* monoclinic Al4As3Sb (Cm, #8), In incorporated on the Al sublattice (site 3 of 6), 1 in every 24 substituted: LDA computed widest band gap in the vicinity of the Fermi level 0.957 eV, computed HOMO-LUMO gap 0.957 eV
* trigonal Ru2Ba3LiO9 (P-3m1, #164): mBEEF density of electronic states g(E) within roughly 0.4 eV on either side of the Fermi level 0.639 states/eV per atom
* HgMg2ZnTe4 (Pmm2): HSE06 electron effective mass m* 0.13 m0
* Pd3Tl2S2 (R-3m), Ge substituting for Tl (8-fold site), 1 in 8: r²SCAN lattice parameter a 5.846 Å, unit-cell edge length c 14.09 Å, mean distance between the dopant and its 8 nearest neighbours 2.909 Å, ΔV/V (per-atom volumes) -1.854 %